First-principles data

reaction Ru(dmbd)(CO)3* → Ru(dmbd)(CO)2* + CO* on Ru(10-11), dmbd: 2,3-dimethylbutadiene by optB88-vdW//rev-vdW-DF2 (remark: this method puts whole depositions too far uphill) -> ΔE<sub>rxn</sub> (species adsorbed separately) -0.59 eV
F on O's site in amorphous Ga-Zn oxide (Ga:Zn = 1:5), at an O site originally bonded to Ga at 1.82 Å, Ga at 1.84 Å, Zn at 1.98 Å by DFT-r2SCAN (remark: a learned potential made the glass; not checked against measurements; one site in one model) -> O-vacancy filling reaction energy vs. ½F<sub>2</sub> (q<sub>empty</sub> = 0, q<sub>filled</sub> = +1, E<sub>F</sub> at CBM, favorable below zero) -4.54 eV, O-vacancy filling reaction energy vs. ½F<sub>2</sub> (q<sub>empty</sub> = +2, q<sub>filled</sub> = +1, E<sub>F</sub> at CBM, favorable below zero) -4.31 eV